Mg3NiIn3Ge2 (space group P-62m) by HSE06 (remark: doubtful: it includes the strain energy of another functional's geometry) => formation energy from the elements -0.1 eV atom⁻¹
La3Pt3InSn2 (space group Amm2) by BEEF-vdW => cell volume per atom 25 Å^3/atom
Ti4Co (space group I4/m), (100) surface, 7.0 Å film by PBEsol => work function 3.6 eV
CaNiCu4 (space group P-6m2), Mg-on-Ca substitution, doped with 25% magnesium by r2SCAN => N(E) within ~0.4 eV of E_F 0.369 states/eV per atom
TaIr2, thin film exposing the (010) face, ≈12 Å thick, Ir → Rh substitution at the outermost Ir sites by PBEsol => N(E) within ~0.2 eV of E_F 0.564 states/eV per atom
V3Zn3Al(0001) surface (space group P6_3/m), 10.9 Å thick layer by r2SCAN => mean nearest-neighbour (NN) spacing 2.609 angstrom, slab thickness between the outermost nuclei 9.105 angstrom, minimum nearest-neighbour distance 2.459 angstrom
wolframite-type InVO4, W-on-vanadium substitution, 1 out of 4 by LDA (remark: doubtful: it includes the strain energy of another functional's geometry) => energy of substitution 0.1 eV
AgAlO2 (space group I-42d), (110) surface, 7.0 Å film by HSE06 => E_vac − E_VBM 6.7 eV
TaTiRu2Ni2Pt2 (space group Cmmm) by MACE-MPA-0 (machine-learned potential) => ΔE_mix vs. Pmmm TaRuNiPt and Pmmm TiRuNiPt -1.465 meV per atom
Al7NAs6 (space group R3), Si substituting for Al (site 1 of 3), 1 in 21 by r2SCAN => calculated width of the largest electronic gap close to E_F 1.649 eV, calculated electronic gap between occupied and empty levels 0.000 eV
InAl4P5(100) surface (space group I-4), 8.8 Å thick layer by PBEsol => electron affinity χ 5.1 eV
SrCoSi (space group P4/nmm), neutral missing Si atom, 24 atoms/cell by PBEsol => N(E) within ~0.4 eV of E_F 0.754 states/eV per atom